Within r2SCAN+U and HSE06, Mg2MnSbO6 [P1] is found to have a maximum longitudinal piezoelectric coefficient e33* of 0.54 C m⁻², a longitudinal piezoelectric d constant maximised over direction of 2.8 pC/N, a maximum shear piezoelectric coefficient d of 6.2 pC/N, an absolute value of the hydrostatic piezoelectric modulus dh of 1.5 pC/N, an effective g33 along the optimum direction of 26.7 mV m/N and a highest electromechanical coupling constant K² (thickness mode) of 1.2 %. Within r²SCAN, Zn3CrN4 [Pmn21] is found to have an E_f of -0.3 eV atom⁻¹. P-type carriers in SrCaGe [Pnma] was studied in r2SCAN+SOC (remark: The undoped crystal's own electrons and holes change the coefficient by 10 μV/K or more up to 10¹⁸ per cm³ at 600 K and up to 10¹⁹ at 900 K, and the second set's often at heavier doping and lower temperature too. Those values, of which some even have their sign reversed, hang on the gap, and on giving electrons and holes the same relaxation time. r2SCAN usually makes a gap too narrow. HSE06 gives these bands a gap of 0.86 eV), where its 900 K Seebeck coefficient when doped to 1e+18 carriers per cubic centimeter equals -129 μV K⁻¹, its 900 K Seebeck coefficient when doped to 1e+19 carriers per cubic centimeter equals 442 μV K⁻¹, its 900 K Seebeck coefficient when doped to 1e+20 carriers per cubic centimeter equals 325 μV K⁻¹ and its 900 K Seebeck coefficient when doped to 1e+21 carriers per cubic centimeter equals 145 μV K⁻¹. NiTi3Sn2(PO4)6 [R3] was studied in r2SCAN+U and HSE06, where its maximum thickness-shear-mode (TSM) coupling coefficient k² equals 1.2 %, its largest effective transverse piezoelectric coefficient of a clamped film equals 0.22 C m⁻² and its maximum energy harvesting figure of merit equals 0.43 GPa.